With RPBE//r²SCAN+rVV10, we obtain for the reaction OH(surface) + 1/2 Br2(g) → Br(surface) + 1/2 O2(g) + 1/2 H2(g) on restructured, hydroxylated h-La$_{2}$O$_{3}$(0001) surface bearing OH, after OH-to-Br exchange at 2.5 sites per nm² (1.20 nm² cell) (remark: not checked against measurements; a rebuilt layer, which a real surface needn't reach) a mean reaction energy between zero coverage and this coverage of 0.94 eV.
Calculations on the surface reaction CHOH_ads → HCO_ads + H_ads on NiSi(010) terminated by both Ni and Si atoms (axis convention b < a < c) with harmonic transition-state theory on optB88-vdW//rev-vdW-DF2 (remark: the same calculation in rev-vdW-DF2 missed its lab check on barriers) yield a log₁₀ of the forward rate constant k$_{f}$ (s⁻¹) at 200 °C of 8.5, a log₁₀ of the forward rate constant k$_{f}$ (s⁻¹) at 300 °C of 9.3, a log₁₀ of the forward rate constant k$_{f}$ (s⁻¹) at 400 °C of 9.9 and a log10(k$_{rev}$/s⁻¹) at 300 °C, per site at unit coverages of 1.4.